DFT results

α-cristobalite SiO2(101) at a single-silanol coverage of 4.9 groups/nm², etch step H(g) → H (on the site's own Si), with the surface's Si-C parted (the first reaction of H• near the Si-O back bond of (*CH2)2(*O)SiF; CH2 in place of two of the site's O neighbours), 1.63 nm² surface cell by rev-vdW-DF2//r2SCAN+rVV10 (remark: r2SCAN+rVV10 missed its lab check on barriers; another bond may react more easily; semilocal DFT tends to lower or remove radicals' barriers) → activation barrier (from the adsorbed state) 0.58 eV, transition-state energy (relative to the separated reactants) 0.48 eV, reverse barrier 0.38 eV
amorphous In-Ga-Zn oxide (In:Ga:Zn = 1:3:2), In atom (with a share of the trapped electrons; neighbours O at 2.13, 2.17 and 2.17 Å; nearest metal In at 2.90 Å; 3.88 Å from the defect) at interstitial H (charge -1; as a hydroxyl; nearest metals Zn at 2.6 Å, Zn at 2.7 Å, Ga at 2.7 Å, In at 2.8 Å and Ga at 2.9 Å) by r2SCAN meta-GGA (remark: such values missed their lab check, which had only other elements; a learned potential made the glass; metals trap two of the electrons, and in HSE06 such forms are almost never as stable as charge +1) → quadrupole coupling C_Q of ¹¹⁵In -290 MHz, field-gradient asymmetry η 0.41
hydroxylated α-Al2O3 (0001) with a bridging OH density of 15.3 nm⁻², reaction O-H* + O-Zn(OH)* → (O)2Zn* + H2O (condensation; following O-H* + ZnMe2 → O-ZnMe* + CH4 and then O-ZnMe* + H2O → O-Zn(OH)* + CH4; the grafted Zn is bonded to one O and two OH of the surface), 1.37 nm² supercell by r2SCAN+rVV10 (remark: not checked against measurements) → reaction energy (to the separated products) 2.34 eV, reaction energy (to the separated products, at the best site found) 1.06 eV, reaction energy (to the adsorbed products, before desorption) 0.95 eV, desorption energy of the gaseous product 1.39 eV
HfZrO4 (space group Pc), C on O's site next to Ti on Hf's site, polar orthorhombic phase, Hf and Zr in alternate (001) planes, charge +1, spin 1/2, on the O site with 2 Hf and 1 Zr at a mean 2.11 Å, about C1 symmetry, nucleus: C with 1 O at 1.38 Å, 1 Ti at 2.02 Å, 1 Hf at 2.29 Å and 2 Zr at 2.59 to 2.94 Å, part of the defect and with the most spin by HSE06 hybrid DFT (remark: this charge is never the stable one) → principal ¹³C hyperfine value (smallest in size) -9.03 MHz, principal ¹³C hyperfine value (middle in size) -20.9 MHz, principal ¹³C hyperfine value (largest in size) 147 MHz, core-polarization part of the isotropic ¹³C hyperfine coupling -64.7 MHz
pristine (0001) facet of β-phase Si3N4, C atom (in C5H5Mg; bonded to H and 2 C, and to N of the surface) of reacted MgCp2 (split into C5H5Mg (on N and Si) and C5H5 (on Si)), surface concentration Γ = 0.67 nm⁻² by PBEsol ΔSCF on r2SCAN+rVV10 geometries (remark: not checked against measurements; the surface is metastable, as it has a lower form; other products may be lower) → core-level C 1s binding-energy shift (relative to C bonded to H, 2 C and Mg in gaseous MgCp2) 1.58 eV
AlRh (space group Pm-3m), vacancy-assisted potassium migration, at a Rh lattice site with a paired Rh vacancy, rich limits bounded by the pure elements or by spontaneously forming vacancies, no competing compounds included by optB86b-vdW on r2SCAN geometries (remark: the same calculation in r2SCAN missed its lab check; may not be converged with the cell's size; an upper bound; diffusion in real samples may be far faster) → activation energy of diffusion with equilibrium vacancies (Rh-rich) 4.64 eV, activation energy of diffusion with equilibrium vacancies (Al-rich) 2.91 eV
bare Al(111), band of the symmetric C-H stretch of CH3 bonded to N (2 modes per cell) at the reacting site after the step SiMe3* → SiMe2* + Me* (earlier: SiMe3(NMe2) dissociates at its bond to NMe2), 1.1 nm² cell by rev-vdW-DF2 (remark: such values missed their lab check in r2SCAN+rVV10; the product may have lower forms) → harmonic wavenumber (intensity-weighted mean) 2888 cm-1
rutile TiO2, clean (110) surface, ordered monolayer of the phosphonic acid C2H7O3P (R-PO(OH)2 → RPO3H* + H*, R = ethyl, H* on a surface anion) by BEEF-vdW on rev-vdW-DF2 geometries (remark: not checked against measurements; sensitive to the slab's thickness; a small difference, which magnifies errors; at one density or more, not every molecule is bonded to the surface; at one density or more, a proton has passed between the heads, so the equation gives their average form; at one density or more, protons moved, so the layer isn't quite the equation's product) → reaction energy per added molecule (on going from 3.49 to 5.23 per nm², negative if favourable) -0.4 eV
Re_3 supported on non-terminated Ge(100) with a p(2×2) buckled-dimer structure, lowest-energy structure found, surface reactions included by GGA-PBEsol (remark: the same calculation in r2SCAN+rVV10 missed its lab check; an atom lies within the surface; may include a change of the surface itself; the lowest form lies wholly beneath the top layer; it reacts with the surface, and a lower structure may well be missing) → binding energy per atom against isolated adatoms (positive if bound) 0.12 eV
Si on Sn's site in free-standing monolayer SnSe (puckered) by rev-vdW-DF2 → most stable charge with Fermi level in mid gap 0.00 e
amorphous In-Ga-Zn-O (In:Ga:Zn = 1:4:1), O atom (bonded to 3 Ga; 2.73 Å from the defect) at interstitial H (charge -1; as a hydroxyl; nearest metals Ga at 2.4 Å, Ga at 2.4 Å, Ga at 2.5 Å, In at 2.6 Å and Ga at 2.8 Å) by r2SCAN meta-GGA (remark: such values missed their lab check; a learned potential made the glass; metals trap two of the electrons, and in HSE06 such forms are almost never as stable as charge +1; includes a lasting rearrangement of the glass) → quadrupole coupling C_Q of ¹⁷O 4.85 MHz, field-gradient asymmetry η 0.26
an O vacancy with added H near the interface of amorphous Al2O3 on amorphous SiO2, 2.1 Å into the amorphous Al2O3 from interface 1 by r2SCAN meta-GGA (remark: one site in one model; the defect moves or rebonds away from this site; includes a wider rearrangement of the stack; not checked against measurements) → binding energy (positive if bound) relative to a free H atom (Fermi level at the CBM of amorphous Al2O3) 3.90 eV
ZnGaInO4, O recoil, layered, Ga/Zn-ordered structure, axes b < a < c, bonded to 3 In and 1 Zn, 182-atom cell at 0 K, kicked along [0.54 -0.85 1], 38° from pointing at a bonded neighbour, on a line that passes 0.7 Å from the O atom 4.7 Å ahead by r2SCAN molecular dynamics → farthest excursion of the struck atom (after a recoil of 11.9 eV) 2.08 Å, farthest excursion of the struck atom (after a recoil of 14.3 eV) 2.54 Å, farthest excursion of the struck atom (after a recoil of 17.2 eV) 3.12 Å, farthest excursion of the struck atom (after a recoil of 20.6 eV) 5.27 Å
amorphous In-Ga-Zn oxide (In:Ga:Zn = 1:2:1), O atom (bonded to 2 Ga and 1 Zn at 1.83 to 2.04 Å), defect-free, quenched sample 5 by LAK on r2SCAN geometries (remark: such values missed their lab check; a learned potential made the glass) → quadrupole coupling C_Q of ¹⁷O 4.51 MHz
gas-phase protolysis RuCp2 + CH3SH → Ru(CH3S)Cp + CpH by PBE0-D3(BJ)//ωB97X-D3(BJ) (remark: the same calculation in ωB97M-V missed its lab check on transition metals' reaction enthalpies) → reaction enthalpy at 298 K 206.5 kJ/mol
Re adatom on free-standing O-doped 1H-WS2 monolayer (one upper-face S replaced by O) by rev-vdW-DF2 on r2SCAN+rVV10 geometries (remark: not checked against measurements; a trap on the path costs more to leave; from below, a trap on the path costs more to leave; assumes that the spin changes freely) → barrier to pass through the sheet from where it lands (from above) 2.29 eV, barrier to pass through the sheet from where it lands (from below) 2.23 eV
one Mn adatom on the W(110) surface biaxially compressed by 3% by transition-state theory on PBEsol with r2SCAN+rVV10's prefactor (remark: not checked against measurements) → rate per path of hopping in the easiest direction (25 °C) 260000 s⁻¹, rate per path of hopping in the easiest direction (100 °C) 6.6e+06 s⁻¹, rate per path of hopping in the easiest direction (250 °C) 2.6e+08 s⁻¹, rate per path of hopping in the easiest direction (400 °C) 2e+09 s⁻¹
AlN, nickel replacing aluminum (NiAl), spin-1/2 center with charge -2, near-Cs symmetry by DD-PBE0 on HSE06 geometries → net spin on all the Al atoms -0.01 electrons, net spin on all the N atoms 0.04 electrons, net spin on all the Ni atoms 0.97 electrons
amorphous indium-zinc oxide (5:1 In:Zn), Zn atom (bonded to 4 O; 3.36 Å from the defect) at an O vacancy (charge 0; the missing O was bonded to 3 In; nearest metals In at 1.8 Å, In at 1.9 Å, In at 2.2 Å, Zn at 3.4 Å and Zn at 3.5 Å) by r2SCAN meta-GGA (remark: such values missed their lab check; a learned potential made the glass; it may ionize in a larger cell; includes a lasting rearrangement of the glass) → quadrupole coupling C_Q of ⁶⁷Zn 14.1 MHz, field-gradient asymmetry η 0.60
Pd diffusion along the Σ3 (111)[1-10] symmetric tilt grain boundary in fcc Cu by GGA-PBEsol (remark: the same calculation in r2SCAN missed its lab check) → segregation energy from its most stable site in bulk Cu (negative if bound) 0.01 eV
hydroxylated (-111) surface of monoclinic HfO2 with 2.3 terminal OH/nm² and 2.3 bridging OH/nm², band of the bend of OH bonded to two Hf (the lower in wavenumber of 2 such; 2 modes per cell) at the reacting site before the step O-H* + MoOCl4 → O-MoOCl3* + HCl, cell area 1.3 nm² by r2SCAN+rVV10 (remark: not checked against measurements; other bonds also changed, which the equation doesn't show) → infrared intensity (per cell, field normal to the surface) 58 km/mol
hydroxylated wurtzite ZnO(0001) (5.6 bridging OH/nm²), reacted SiH2I2 (split into SiH2 (on O) and 2 × I (on Zn)), surface concentration Γ = 0.92 nm⁻² by r2SCAN on r2SCAN+rVV10 geometries (remark: the slab has an unscreened polarization field; other products may be lower) → shift of the vacuum level by the adsorbate (relative to the adsorbate-free surface) 1.86 eV
8.2 Br atoms nm⁻² on initially bare CoSi2(111) ending in a Si-Co-Si trilayer, removal of one surface atom as CoBr3(g), 1.10 nm² surface cell by RPBE//r2SCAN+rVV10 (remark: not checked against measurements; an upper bound) → removal energy (at the easiest site found, with any ligands taken from the surface) 4.18 eV
inward H diffusion at Pd(111), initial state: most stable surface site, final state: most stable subsurface site down to 2.15 Å, moving atom: the most weakly adsorbed of 6 H per cell (10.1 nm⁻²), others remain adsorbed by r2SCAN+rVV10 on rescaled rev-vdW-DF2 geometries (remark: not checked against measurements) → overall barrier (without zero-point energy) 0.45 eV
N dangling bond (backed by three Si) near the interface of Si3N4 on Si(111), 5.2 Å into the amorphous Si3N4 from interface 1, total charge 0, reaction: N-H + H′2 → N-H′ + HH′ by HISS + transition-state theory with a kT/h prefactor (remark: one path at one site in one model; more than one step, with one saddle converged; not checked against measurements) → log10 of the zero-point-corrected forward rate per second (at 125 °C) -7.7, log10 of the zero-point-corrected forward rate per second (at 400 °C) 1.0, log10 of the zero-point-corrected reverse rate per second (at 125 °C) -7.7, log10 of the zero-point-corrected reverse rate per second (at 400 °C) 1.0
GaN, oxygen–iron defect pair (ON–FeGa), spin-5/2 center with charge +1, near-Cs symmetry by PBEsol on HSE06 geometries → net spin on all the Fe atoms 3.85 electrons, net spin on all the Ga atoms 0.16 electrons, net spin on all the N atoms 0.86 electrons, net spin on all the O atoms 0.13 electrons
ordered Mg0.5Zn0.5O (space group Pmc21), cobalt replacing magnesium (CoMg), alloy with an ordered atomic arrangement by r2SCAN with HSE06 band edges (remark: a further charge may be stable; this method missed its lab check) → highest stable charge 2 e, lowest stable charge 0.00 e
pristine Pt(111), ordered monolayer of the thiol C6H5F9S (R-SH → RS* + ½ H2, R = 1H,1H,2H,2H-perfluorohexyl) by r2SCAN+rVV10 on rev-vdW-DF2 geometries (remark: this kind of calculation missed its lab check) → packing density with the lowest energy per molecule (out of 2.5, 3 and 3.75) 2.50 molecules/nm²
TaN (space group P-6m2), brittle cleavage along a (10-10) sheet of C solutes occupying N lattice sites, WC-type structure, 2.95 C per nm² or 1 per 4 primitive cells of the plane, neutral cell, cut between atomic planes 1.70 Å apart, with N outermost on one side and Ta on the other, with C in the crystal before cleaving by r2SCAN meta-GGA (remark: r2SCAN probably overstates the clean faces' magnetism) → Bader charge of C -1.70 e, shortest C-Ta distance 2.221 Å, expansion normal to the sheet 0.02 Å
t-phase HfO2 (P42/nmc) doped with 6.25% Gd (cation-site basis) and 3.12% F (anion-site basis), fully relaxed Hf30Gd2O62F2 supercell, one special quasi-random structure by HSE06 on r2SCAN+rVV10 geometries (remark: the same calculation in r2SCAN+rVV10 missed its lab check) → energy relative to the polar Pca21 phase 64.4 meV per formula unit
A-type La2O3, nickel replacing lanthanum (NiLa), charge -1, spin 1, about C3v symmetry, nucleus: La with 7 O at 2.33 to 2.80 Å, 3.32 Å from the atom with the most spin, mean of 3 alike by PBEsol on HSE06 geometries → net spin on the atom (in its Voronoi cell) 0.000 electrons
amorphous gallium-zinc oxide (1:1 Ga:Zn), Zn atom (bonded to 4 O; 3.73 Å from the defect) at interstitial H (charge -1; as H on metal; nearest metals Zn at 1.6 Å, Ga at 2.1 Å, Ga at 2.4 Å, Zn at 3.0 Å and Zn at 3.1 Å) by r2SCAN meta-GGA (remark: such values missed their lab check; a learned potential made the glass; usually not the lowest form at this charge; the sign means little, as η is near 1) → quadrupole coupling C_Q of ⁶⁷Zn -30.1 MHz, field-gradient asymmetry η 0.92